[r2SCAN shifted to the HSE06 gap] Na2Li2ZrSe4 [C2/m]: calculated optical absorption onset relative to Eg = 0.07 eV, direct absorption onset at α = 10 μm⁻¹ = 2.87 eV, direct contribution to the absorption coefficient at 589 nm = 9.4 per μm, maximum theoretical PV efficiency for a 0.5-micrometer-thick absorber (direct absorption only) = 27.2 %
[r2SCAN+rVV10 shifted to the HSE06 gap] Ag₃ReBr₇ [Cm]: calculated optical absorption onset relative to Eg = 0.14 eV, direct absorption onset at α = 10 μm⁻¹ = 2.74 eV, direct contribution to the absorption coefficient at 589 nm = 0.00 per μm, maximum theoretical PV efficiency for a 0.5-micrometer-thick absorber (direct absorption only) = 13.5 %
[r2SCAN+rVV10 shifted to the HSE06 gap] CsKFe2S4 [C2]: calculated optical absorption onset relative to Eg = 0.22 eV, direct absorption onset at α = 10 μm⁻¹ = 3.03 eV, direct contribution to the absorption coefficient at 589 nm = 0.00 per μm, maximum theoretical PV efficiency for a 0.5-micrometer-thick absorber (direct absorption only) = 7.9 %
[r2SCAN+U shifted to the HSE06 gap] Cs2NiPd3F12 [C2/m]: calculated optical absorption onset relative to Eg = 0.10 eV, direct absorption onset at α = 10 μm⁻¹ = 2.83 eV, direct contribution to the absorption coefficient at 589 nm = 0.00 per μm, maximum theoretical PV efficiency for a 0.5-micrometer-thick absorber (direct absorption only) = 12.6 %